Simulation summary

According to MACE-MPA-0 (machine-learned potential), Al₈Ag₂Ni₂W₃Ru [Fmmm] (same cell size and shape as RuW₃Ni₂Cu₂Al₈) has a shear modulus (Hill average) of 62.79 GPa, a Young's modulus (Hill average) of 172.1 GPa, a Poisson's ratio (Hill average) of 0.370, a longitudinal speed of sound in a polycrystal of 5.794 km/s, a transverse speed of sound in a polycrystal of 2.630 km/s and an elastic Debye temperature of 368.6 K.

According to DFT-PBEsol, AgSrBaSb [F4̄3m] has a shear modulus (Hill average) of 21.30 GPa, a Young's modulus (Hill average) of 53.24 GPa, an elastic constant C11 of 66.19 GPa, an elastic constant C12 of 20.07 GPa, an elastic constant C44 of 20.20 GPa and a median energy of the optical transitions of 0.830 eV.

At the MACE-MPA-0 (machine-learned potential) level, PdPt₆Fe [I4/mmm] shows a shear modulus (Hill average) of 76.57 GPa, a Young's modulus (Hill average) of 207.3 GPa, a highest zone-centre vibration of the computed cell of 208.5 cm⁻¹, a Poisson's ratio (Hill average) of 0.353, a longitudinal speed of sound in a polycrystal of 4.321 km/s and a transverse speed of sound in a polycrystal of 2.057 km/s.

At the MACE-MPA-0 (machine-learned potential) level, Sc₂YS₃ [P3̄m1] shows a shear modulus (Hill average) of 53.46 GPa, a Young's modulus (Hill average) of 134.8 GPa, an elastic constant C11 of 157.8 GPa, an elastic constant C12 of 46.63 GPa, an elastic constant C13 of 73.42 GPa and an elastic constant C33 of 141.2 GPa.